Calculated properties

Compound, Space group, Case, Method, Remark, Incompressibility [GPa]
Sc6AsPS4, Pmmm, "(1,1) superlattice", PET-OMat-S (machine-learned potential), -, 94
Pt2Mo-type MoNi2, -, -, DFT-HSE06, -, 260
Ti2Tc2NiPdAl2, P-4m2, "(1,1) superlattice", PET-OMat-S (machine-learned potential), -, 178
KNaCu2Te2, P-3m1, -, optB88-vdW, -, 36
Ba8PbGeP2, P4/mmm, "(1,1) superlattice", DFT-HSE06, -, 26
RhCo4, C2/m, -, PET-OMat-S (machine-learned potential), -, 156
ordered Mo0.5W0.5Cr5, Pmma, "(2,2) superlattice", SevenNet-0 (machine-learned potential), -, 219
Ba2LiCuAs2, Amm2, "(2,2) superlattice", PET-MAD-S 1.6 (machine-learned potential), -, 35
Ni2MnFe, Pmma, "(2,2) superlattice", PET-OMat-S (machine-learned potential), not the ground state; doubtful: it relaxed to a cell whose proportions differ from the given one's by over 8%, 124
Al3Ga3N3P2As, Pm, "(1,1) superlattice", SevenNet-0 (machine-learned potential), -, 83
HfZrRu2N4, P2/m, -, PET-MAD-S 1.6 (machine-learned potential), -, 283
ordered Hf0.5Ti0.5Ge2, Amm2, -, PET-MAD-S 1.6 (machine-learned potential), -, 106
AlGaSe3, Pmm2, "(1,1) superlattice", DFT-PBEsol, -, 32
TiRh4Zn2Al, P4/mmm, -, PET-MAD-S 1.6 (machine-learned potential), -, 177
MoFePt2, P4/mmm, -, PET-OMat-S (machine-learned potential), -, 213
Ca3MgN, Pm-3m, -, PET-MAD-S 1.6 (machine-learned potential), -, 40